Computed values

An ordered monolayer of the amine C8H19N (R-NH2 → RNH2*, R = octyl) on bare tetragonal SrTiO3(001), TiO2-ended (4.95 molecules per nm², 3 per cell) was studied in rev-vdW-DF2 (remark: not checked against measurements), where its SAM formation energy per molecule vs the unfunctionalized surface and gas-phase precursor (negative if exothermic) equals -1.62 eV and its areal reaction energy ΔE/A (uncoated surface and gas as reference, ΔE < 0 favorable) equals -8.0 eV/nm².
An ordered monolayer of the aminosilane C15H33NSi (O-H* + R-SiMe2(NMe2) → O-SiMe2R* + HNMe2, R = undec-10-enyl) on OH-covered (0001) face of α-Al2O3 bearing 15.3 bridging OH groups per square nanometre (2.04 molecules per nm², 2 per cell) was studied in r2SCAN+rVV10 on rev-vdW-DF2 geometries (remark: not checked against measurements), where its SAM formation energy per molecule vs the unfunctionalized surface and gas-phase precursor (negative if exothermic) equals -1.05 eV.